{"compound": "Al5Cu3Y4", "space_group": "C2/m", "method": "DFT-r2SCAN", "bulk modulus [GPa]": 87}
{"compound": "Sb2C6AsF9", "space_group": "P1", "method": "r2SCAN+rVV10", "bulk modulus [GPa]": 54}
{"compound": "SnRb2TeO6", "space_group": "P-31c", "method": "r2SCAN+rVV10", "bulk modulus [GPa]": 75}
{"compound": "RhNaO2", "space_group": "R-3m", "method": "DFT-PBE", "bulk modulus [GPa]": 118}